a photodiode's simulation (drift-diffusion, with HSE06's gap and AMSET on r2SCAN's bands) gives BaSiO3 [C2/c] a bandwidth × quantum efficiency of 0.00 GHz and a quantum efficiency under 266 nm illumination of 0.00 %.

r2SCAN predicts that the (11-1) surface of NiPtGe2 [P21/m] (no spin) has a surface energy γ of 1.20 J/m2.

r2SCAN+rVV10 predicts that InGe2SbTe5 [P3m1] has an atomic volume of 29.7 Å³ per atom.

r2SCAN predicts that the (310) surface of Zr3Al2O [P4/mbm] has an electron work function of 3.71 eV.